According to r2SCAN on r2SCAN+rVV10 geometries, one H2 molecule in non-crystalline Ga2O3 (bottleneck geometry for a single cell: centre to nearest atom of the empty glass 1.83 Å, ring composition 5 Ga and 5 O, shortest guest–glass separation H···O 1.72 Å) (remark: not checked against measurements; a learned potential made the glass; bonds of the glass change; for the intact gas, which may also react with the glass) has a permeation activation energy E_P (maximum along the most favorable pathway through the glass, measured from the free gas) of 1.75 eV and a diffusion activation energy E_D (maximum along the most favourable pathway through the glass, measured from the most stable site) of 1.38 eV.
According to RPBE on r2SCAN geometries, the stacking fault on the (001) plane of TiGe2 (Fddd, #70) (1/4[110] shift, indexed in the cell with c > a > b) (remark: the same calculation in r2SCAN missed its lab check) has a fault energy per unit area of 162 mJ/m².
According to DFT-r2SCAN, an In atom (with a share of the trapped electrons; neighbours O at 2.15, 2.18 and 2.36 Å; H at 1.99 Å; nearest metal Zn at 2.87 Å; 1.85 Å from the defect) at an O vacancy holding one H (charge -1; as H on metal; the missing O was bonded to 3 In and 1 Zn; nearest metals In at 1.8 Å, In at 2.0 Å, Zn at 2.1 Å, In at 3.2 Å and In at 3.4 Å) in amorphous InZnO_x (In/Zn = 2/1) (remark: not checked against measurements; a learned potential made the glass; it may ionize in a larger cell; metals trap two of the electrons, and in HSE06 such forms are almost never as stable as charge +1; includes a lasting rearrangement of the glass; without the cell's charged background, about 0.2 eV higher per unit of positive charge; with the core hole its sign may differ) has an initial-state In 1s core-level binding energy shift relative to the In average in the defect-free film of 0.58 eV and an In 1s BE shift (initial state only, same atom, defective minus pristine) of 1.03 eV.
At the scalar-relativistic r2SCAN level, the Se + I system (two neutral atoms in free space) (lowest electronic state obtained, classical binary collision, repulsive part of the potential only, iodine on selenium at rest, incident energy in the lab frame) (remark: not checked against measurements) shows a S_n(E = 261 eV) of 640 eV Å², a S_n(E = 782 eV) of 1190 eV Å², a S_n(E = 2607 eV) of 2180 eV Å² and a S_n(E = 7821 eV) of 3410 eV Å².